Computed values

r²SCAN gives Sr3IrO5 (P-1) (remark: the magnetic order is undecided) a magnetic moment per atom of 0.07 μB per atom.
r²SCAN gives Tb₃Cr₃Te₄ (Pm, #6) (remark: 4f moments left out) a magnetic moment per atom of 0.00 μB per atom.
r²SCAN predicts that La2MoO6 (P-3c1) has a magnetic moment per atom of 0.00 μB per atom.
PBEsol predicts that Zr₃O (P6/mmm, #191) has a magnetic moment per atom of 0.00 μB per atom.
r²SCAN+U predicts that MgCd₂FeSn₂O₈ (Pmc2₁, #26) has a magnetic moment per atom of 0.00 μB per atom.
r²SCAN predicts that Hf₆Ge (Iba2, #45) has a magnetic moment per atom of 0.00 μB per atom.
r²SCAN+U predicts that Ba6Ni3Sc2IrO18 (P3m1) has a magnetic moment per atom of 0.00 μB per atom.
r²SCAN+rVV10 predicts that YBiCoS₅ (Pmc2₁, #26) has a magnetic moment per atom of 0.00 μB per atom.
r²SCAN predicts that AgZn5C3 (P-1) has a magnetic moment per atom of 0.00 μB per atom.
r²SCAN predicts that GaNbO₃ (Pc, #7) has a magnetic moment per atom of 0.00 μB per atom.
r²SCAN gives CoIr (Pnma) a magnetic moment per atom of 1.04 μB per atom.
HSE06 predicts that LaCo₂AlO₅ (P1̄, #2) (remark: the magnetic order is undecided) has a magnetic moment per atom of 0.00 μB per atom.
r²SCAN gives YZn₄Ge₂ (Pnma, #62) a magnetic moment per atom of 0.00 μB per atom.
r²SCAN predicts that Ni₃CuAl₄ (P4/mmm, #123) has a magnetic moment per atom of 0.00 μB per atom.
r²SCAN predicts that Zr4V3CrAs4 (Pmmm) has a magnetic moment per atom of 0.09 μB per atom.
r²SCAN predicts that Mg₄BeSi₅F₃₀ (P1, #1) has a magnetic moment per atom of 0.00 μB per atom.
r²SCAN gives LaNiSb (P63/mmc) a magnetic moment per atom of 0.00 μB per atom.
r²SCAN+U gives La2NiIrO6 (P21/c) a magnetic moment per atom of 0.10 μB per atom.
r²SCAN predicts that Ir₂Si₃ (P6₃/mmc, #194) has a magnetic moment per atom of 0.00 μB per atom.
r²SCAN predicts that ZrB₈ (P1̄, #2) has a magnetic moment per atom of 0.00 μB per atom.
r²SCAN gives FePdAs (P2₁/m, #11) a magnetic moment per atom of 0.00 μB per atom.
r²SCAN gives LaB₂ (P6/mmm, #191) a magnetic moment per atom of 0.00 μB per atom.
r²SCAN predicts that V₂MnIn₅ (P4/mbm, #127) has a magnetic moment per atom of 0.00 μB per atom.
r²SCAN+rVV10 gives NbPd₃Te₃ (P6₃/mcm, #193) a magnetic moment per atom of 0.00 μB per atom.